Simulation summary

r²SCAN+rVV10 predicts that a Cl atom (bonded to Ta; accepting an H bond from O; one of 3 alike) of intact adsorbed TaCl5 on a-HfO₂ (6.7 OH/nm²) (adsorbate coverage of 0.84 per nm²) (remark: one small patch, and a learned potential made the glass; a bond of the surface opens) has a Cl–Ta bond length of 2.42 angstrom, a H···A distance as acceptor A in O–H···A of 2.19 angstrom and a perpendicular height above the outermost heavy atom of the adsorbate-free substrate of 1.5 angstrom.